Simulation summary

Calculations on a free-standing (001) film of 6 cation layers cut from polar orthorhombic (Pca21) Hf0.5Zr0.5O2 (polar axis c, Hf and Zr in alternate planes, with 1 NH3 taken up on each face per 26 Å² cell, faces named by its polarization as cut) with r2SCAN+rVV10 (remark: not checked against measurements; the film left that phase as it relaxed, and what it became depends on the search; rough, as the bare film leaves this phase) yield a ΔE per adsorbed NH$_3$ with respect to the clean film (negative when adsorption is favored) of -1.115 eV.
Calculations on the gas-phase oxidative addition Ru(Me-amd)2(CO) + CH3CH2I → Ru(Me-amd)2(C2H5)I(CO) (Me-amd: N,N'-dimethylacetamidinate) with ωB97X-D3(BJ) (remark: the path may end in a higher isomer of the product) yield a product C-I distance for the bond that was broken of 4.48 Å, a MBO of the broken C–I bond in the product of 0.00, an interatomic distance R(Ru-C) of the newly created bond in the product of 2.17 Å, a Mayer's bond order for the new ruthenium-carbon bond in the reaction product of 0.95, an interatomic distance R(Ru-I) of the newly created bond in the product of 2.69 Å and a Mayer's bond order for the new ruthenium-iodine bond in the reaction product of 0.98.
With LAK with a full core hole on r2SCAN geometries, we obtain for an O atom (neighbours Ga at 1.82 Å (which has 4 O), Zn at 1.94 Å (4 O), Zn at 1.96 Å (4 O)) in amorphous Ga-Zn oxide (Ga:Zn = 1:5) (defect-free, quenched sample 7, 1 eV broadening, energy scale calibrated to ZnO's measured peak) (remark: not checked against measurements; a learned potential made the glass) an O K-edge absorption intensity at the top of peak 1 of 3 (as a cross section) of 0.88 Mb, an O K-edge absorption cross section at the 2nd of 3 peaks of 0.99 Mb and a peak absorption cross section σ$_{peak}$ at the oxygen K edge (3rd peak out of 3) of 0.37 Mb.
Calculations on the sulfur–vacancy complex (S$_\text{N}$–V$_\text{Al}$) in 2H-AlN (charge -1, spin 1/2, about C1 symmetry, nucleus: Al with 4 N at 1.87 to 1.89 Å, 1.87 Å from the atom with the most spin) with PBEsol on HSE06 geometries (remark: the isotropic part lacks core polarization) yield a ²⁷Al isotropic hyperfine coupling constant of -23.8 MHz and a b(²⁷Al) = (A$_∥$ − A$_{iso}$)/2 of 0.95 MHz.
With PBEsol, we obtain for a (375)-oriented surface of NiSi$_2$ (fluorite structure, unreconstructed, terrace ending in a whole Si-Ni-Si layer, vicinal to (111), lowest-energy edge termination in PBEsol at midway chemical potentials, whose least coordinated atom is Si with 5 neighbours, with 1 more Si atom per period than the crystal and its terraces would have) (remark: not checked against measurements) a vacuum work function of 4.7 eV.
Calculations on gaseous BFI2 (name: fluorodiiodoborane) with binary-encounter-Bethe (BEB) theory on Hartree-Fock orbitals with an ωB97M-V threshold (remark: this method missed its lab check) yield a total electron-impact ionization cross section at the peak of 12.2 Å².
With PBE0-D3(BJ) on r2SCAN+rVV10 geometries, we obtain for one N2 molecule in vitreous Na$_2$Si$_2$O$_5$ (remark: not checked against measurements; a learned potential made the glass) a ΔE$_{sol}$ (free gas → lowest-energy site, negative if exothermic, median over 5 cells) of -0.03 eV.
With HISS, we obtain for Si_2O≡Si dangling bond near the Si(001)/HfSiO$_4$ interface (0.7 Å into the Si from interface 1, the upper (001) face of Si against HfSiO4, total charge 0, reaction: Si• + H2O → Si-OH + H) (remark: one path at one site in one model; the released atom ends up bonded, not free; not checked against measurements) an E$_{FS}$ − E(DB⁰) − E(H$_2$O, gas) of -0.63 eV.
With RPBE on r2SCAN geometries, we obtain for Fe migration by the vacancy mechanism in ZrN (Fm-3m) (on N's site, paired with a vacancy of N) (remark: the same calculation in r2SCAN missed its lab check) a Q at fixed vacancy concentration of 2.47 eV.
Calculations on the P63mc phase of GaN incorporating 2.7×10²¹ Hf atoms per cm³ in place of 6.25% of its Ga atoms (periodic array of neutral dopants, at the undoped r2SCAN lattice, no spin-orbit coupling) with TASK on r2SCAN geometries (remark: not checked against measurements) yield an unfolded-band spectral weight at k$_F$ of 61 %, a Hf band character at E$_F$ of 15 % and a contribution of the replaced host atom to the band at the Fermi surface before doping of 2.3 %.
With r²SCAN, we obtain for cleavage through a sheet of Mo on Co sites in the (111) plane of CoSi2 (Fm-3m) (fluorite-type structure, 2.05 Mo per nm² or 1 per 4 primitive cells of the plane, neutral cell, cut between atomic planes 1.53 Å apart, with Si outermost on both sides) (remark: not checked against measurements) a change in the work of rigid separation from the pure host value, per molybdenum atom of -0.40 eV, a maximum traction under rigid separation of 29.0 GPa and a relative change in peak traction with respect to the pure crystal of -5.5 %.
With PBEsol, we obtain for Y,P co-doped antipolar orthorhombic Pbca Hf$_{0.5}$Zr$_{0.5}$O$_2$ with 6.25% Y and 6.25% P on the cation sites (stress-free, one quasi-random Hf14Zr14Y2P2O64 cell) (remark: not checked against measurements) an energy above the polar orthorhombic phase (Pca2_1) of 16.8 meV per formula unit.
With HSE06, we obtain for interstitial H in amorphous In-Ti oxide (In:Ti = 5:1) (remark: a learned potential made the glass; not checked against measurements; in r2SCAN it would probably ionise first at some sites) a std. dev. of the lowest single-hop energy barrier over sites, H migration among metal sites, charge state -1 of 0.32 eV.
With harmonic transition-state theory on r2SCAN+rVV10//rev-vdW-DF2, we obtain for the reaction Ir(EtCp)(chd)* → Ir(chd)* + (EtCp)* on Ir(111) precovered with 5.0 O per nm² (1.61 nm² cell, chd: 1,3-cyclohexadiene) (remark: the same calculation in rev-vdW-DF2 missed its lab check on clean surfaces' barriers; any barrier to entering the layer is left out; DFT didn't follow the whole path; may be too fast, as any rise to the separated fragments isn't counted) a log₁₀ of the reaction probability per gas-surface collision at 300 °C, without blocking by the layer of 0.0.
With r²SCAN, we obtain for Rh_i in amorphous CaMgSi$_2$O$_6$ (charge +2, mean over cells' lowest sites) (remark: a learned potential made the glass) a q$_{Bader}$(Rh) of 1.02 e and a net magnetic moment (spin) of 1 μB.
With r2SCAN+rVV10, we obtain for the reaction HF(g) → F(surface) + 1/2 H2(g) on F/Nb(110) with 4.3 F atoms nm⁻² adsorbed on the originally clean surface (0.92 nm² cell) (remark: this method missed its lab check) a mean differential reaction energy over the range from zero to this coverage of -2.33 eV.
With r2SCAN+rVV10, we obtain for a 3-atom Fe cluster on bare NiAl(110) (lowest form found, unreacted with the surface) (remark: this method missed its lab check) an average adatom–adatom binding energy per atom of the cluster, isolated-adatom reference (positive = attractive) of 0.18 eV, an energy required to detach a single atom from the cluster onto the bare surface as an isolated adatom of 0.44 eV, a ΔE per atom relative to bulk metal of 1.15 eV and a binding energy per atom relative to free atoms (positive = bound) of 3.73 eV.
With RPBE + harmonic transition-state theory on rescaled r2SCAN geometries and vibrations, we obtain for sulfur hopping between interstitial positions in IrO$_2$ (P4$_2$/mnm) (at rest S takes a site of O and pushes that atom out, in the slowest direction, within the (001) plane) (remark: not checked against measurements; most of the impurity would be trapped at vacancies, so a measured diffusivity would be lower) a log₁₀[D(100 °C)/(m² s⁻¹)] of -31.9, a log₁₀[D(400 °C)/(m² s⁻¹)] of -20.3, a log₁₀[D(800 °C)/(m² s⁻¹)] of -14.9, an Arrhenius activation energy E$_a$ of diffusion at 400 °C of 1.94 eV and a common logarithm of the diffusion frequency factor D₀ in m²/s at 400 °C of -5.8.
With HSE06, we obtain for the sulfur–oxygen complex (S$_\text{O}$–O$_\text{i}$) in quartz (O$_2$Si) (P3$_2$21) (charge +1, spin 1/2, about C1 symmetry, nucleus: S with 1 O at 1.57 Å and 1 Si at 2.17 Å, part of the defect and with the most spin) a net spin within the atom's Voronoi cell of 0.684 electrons, an atomic s spin population ρ$_s$ (PAW sphere) of 0.014 electrons, a p-projected spin magnetization within the atom's PAW sphere of 0.436 electrons and a d-orbital spin population in the atom's PAW sphere of 0.005 electrons.
Calculations on an O atom (bonded to 4 In; 3.58 Å from the defect) at an O vacancy (charge +2; the missing O was bonded to 3 In; nearest metals In at 1.9 Å, In at 2.0 Å, In at 2.2 Å, In at 3.7 Å and In at 3.9 Å) in In-Zn-O in the amorphous phase (In:Zn at. ratio 5:1) with r²SCAN (remark: not checked against measurements; a learned potential made the glass; without the cell's charged background, about 0.2 eV higher per unit of positive charge; with the core hole its sign may differ) yield an O 1s BE shift (initial state only) vs. mean O BE of the defect-free film of -0.23 eV and an initial-state O 1s core-level shift (CLS) from the same atom's binding energy in the pristine structure of -0.25 eV.
Calculations on the product complex of the gas-phase protolysis Mo((CH3)3CN)2(N(CH3)2)2 + H2O2 → Mo((CH3)3CN)2(N(CH3)2)(OOH) + HN(CH3)2 (singlet) with ωB97X-D3(BJ) yield a d(H–N) for the bond formed by the reaction of 1.02 Å and a Mayer bond order of the H–N bond formed in the reaction of 0.93.
With r²SCAN, we obtain for a carbon-for-boron substitution in h-BN (at the measured lattice, charge -1) an average partial charge from Bader analysis of 3 nitrogen atoms 1.5 Å away from the defect center of -1.91 e, an average partial charge from Bader analysis of 6 boron atoms 2.5 Å away from the defect center of 2.20 e, an average partial charge from Bader analysis of 3 nitrogen atoms 2.9 Å away from the defect center of -2.23 e, a QTAIM charge of a single N atom 3.1 Å away from the defect centre of -2.22 e and an average partial charge from Bader analysis of 2 boron atoms 3.3 Å away from the defect center of 2.22 e.
With r²SCAN, we obtain for the polar Pca2₁ phase of Hf$_{0.75}$Zr$_{0.25}$O$_2$ with 6.25 cat.% Ge (stress-free, one quasi-random Hf23Zr7Ge2O64 cell, lowest unconstrained path found for polarization reversal in 32 formula units) (remark: not checked against measurements) an energy barrier to polarisation reversal, ΔE$_b$ of 27.8 meV per formula unit.
With r2SCAN on r2SCAN+rVV10 geometries, we obtain for a C atom (bonded to 3 H and Si; one of 3 alike) of intact adsorbed SiMe3(NH2) on clean Cu(111) surface (coverage 1.14 per nm²) (remark: the hole is probably overscreened in this small cell) a C Bader charge (core-hole state, incl. hole charge) of -1.45 e and an adsorbate Bader electron gain in the core-hole state (overstates charge transfer) of 0.34.
Calculations on polar Pca2₁ ZrO$_2$ containing Er on 6.25% of cation sites together with compensating O-site vacancies on 1.56% of O sites ((001) film at 0% biaxial strain, one quasi-random Zr30Er2O63 cell, uniform polarization reversal with oxygen crossing the cation planes, through Pbcm) with r2SCAN+rVV10 (remark: not checked against measurements) yield an energy barrier to polarisation reversal, ΔE$_b$ of 136.1 meV per formula unit, an E$_{reversed}$ − E$_{initial}$ (dopants fixed in place) of 2.3 meV per formula unit and a spontaneous polarization P$_s$ (half the switched charge along c) of 66.5 μC/cm².
Calculations on the aqueous cleavage of the Hf-O bond of Hf(OH)3-OHf(OH)3 (a cluster model of HfO2) by HF2⁻ (3 further explicit waters, etchant at 1 mol/L, a path on which the metal first binds the new group) with ωB97M-V/C-PCM//B3LYP-D4 (remark: this method missed its lab check; the change with temperature is unreliable; the metal has fewer neighbors than in many solids, so may react far more easily than its film; the metal may hold too few waters; ωB97M-V's barriers on metals are below measured ones; forms with a further bridge, which can be much lower, were left out) yield a lg(k/s⁻¹) per bond from Eyring theory at 80 °C and c(etchant) = 1 mol/L of 2.8.
With r2SCAN+rVV10//rev-vdW-DF2, we obtain for the reaction COOH* → CO* + OH* on Al-terminated D023-ZrAl3(110) (remark: the same calculation in rev-vdW-DF2 missed its lab check) a reaction barrier measured from the adsorbed reactant of 0.93 eV.
With B2GP-PLYP-D3(BJ)//ωB97X-D3(BJ), we obtain for gaseous Ti(O)H (name: hydridooxotitanium) (remark: this method's mean absolute error is over its lab check's limit) an adiabatic electron affinity of 1.07 eV.
Calculations on the reaction acac* → CH3C(CH)O* + CH3CO* on RuAl(110) (acac: acetylacetonate) with non-spin-polarized r2SCAN+rVV10//rev-vdW-DF2 (remark: the same calculation in rev-vdW-DF2 missed its lab check; these minima needn't be the lowest) yield an E$_{TS}$ − E$_{min}$, with min the local minimum just before the transition state of 0.435 eV and an E$_{TS}$ − E(local minimum just after the TS) of 1.157 eV.
With HSE06, we obtain for an erbium-for-lead substitution in O$_6$Pb$_2$TiZr (R3m) (on the 3a site with 9 O neighbours at a mean 2.77 Å, with the pure elements as reservoirs) (remark: the guest's 4f shell is frozen; not checked against measurements) a formation energy (E$_F$ = E$_g$/2) of -5.44 eV, an energetically most favorable charge state, Fermi level halfway between VBM and CBM of 1 e, a defect formation energy at the valence band maximum (q = +1) of -7.40 eV and a defect formation energy at the valence band maximum (q = 0) of -4.25 eV.
Calculations on the product complex of the gas-phase ligand exchange ReF6 + AlH(CH3)2 → ReHF5 + Al(CH3)2F (doublet) with ωB97X-D3(BJ) yield a distance between the Re and F atoms whose bond is broken in the reaction of 2.08 Å, a Mayer bond order of the Re–F bond broken in the reaction of 0.47, a distance between the Al and H atoms whose bond is broken in the reaction of 3.75 Å, a Mayer bond order of the Al–H bond broken in the reaction of 0.00, a d(Re–H) for the bond formed by the reaction of 1.61 Å and a Mayer bond order of the Re–H bond formed in the reaction of 0.94.
With r²SCAN, we obtain for Hf at a Σ = 13 (431)[$\bar{1}$11] symmetric tilt GB in body-centred cubic Mo (one solute atom per 1.01 nm²) (remark: this method missed its lab check) a solute segregation energy to the lowest-energy site from a substitutional site in bulk Mo (negative if bound) of -0.74 eV.